Computed values

- intermetallic Ca4Ag3Bi8 in P-4m2: r2SCAN+rVV10 formation enthalpy -0.43 eV atom⁻¹
- intermetallic Y6PtCu2 in Immm: r2SCAN formation enthalpy -0.39 eV atom⁻¹